According to PBEsol, rubidium gold sulfide (RbAu3S2) [P-3m1, trigonal] has a directionally averaged hole effective mass (harmonic mean) of 0.386 m_0, a Hill shear modulus of 5.77 GPa, a VRH Young's modulus of 15.17 GPa, a c11 of 26.19 GPa and a c12 of 14.76 GPa.
According to PBEsol, Hf2CrN [P63/mmc] (remark: not the ground state) has a net spin moment of 0.46 Bohr magnetons per atom.
At the BLYP level, intermetallic MoPt4 [I4/m, tetragonal] shows an E_f of -0.25 eV atom⁻¹.
According to OFR2, Ti3MoIr2 [Cmmm] (+0.5% biaxial strain in the (001) plane) has a N(E) within ~0.2 eV of EF of 0.402 states/eV per atom, an E_strained − E_unstrained of 0.541 meV per atom and an average in-plane stress (tensile positive) of 1.671 GPa.
According to PBEsol, strontium yttrium scandium oxide (Sr4YSc7O16) [Pm, monoclinic] (under 4 GPa pressure) (remark: without LO-TO splitting) has an ω_max(Γ) of 660 cm-1.
At the PBEsol level, Ba2Y2LiAg3 [I4mm] shows an aggregate compressional wave velocity VP of 3.159 km/s, a vt (polycrystal) of 1.694 km/s and a θD from the mean sound velocity of 186.5 K.
At the HSE06 level, intermetallic Mo6RhAl [Pm-3, cubic] (remark: doubtful: the average over energy may be far from the value at the Fermi level itself, and can even change the other way) shows a N(E) within ~0.2 eV of EF of 0.581 states/eV per atom.
According to LDA, Ba2SeF2 [I4/mmm, tetragonal] has a Hill shear modulus of 24.07 GPa, a VRH Young's modulus of 62.88 GPa, a c11 of 103.8 GPa, a c12 of 24.53 GPa and a c13 of 34.92 GPa.